DFT results

1. rhombohedral BaHfB2O6 (R-3c), H interstitial (H_i): r2SCAN with HSE06 band edges transition level above valence band (+1/-1) 3.50 eV, transition level below conduction band (+1/-1) 3.10 eV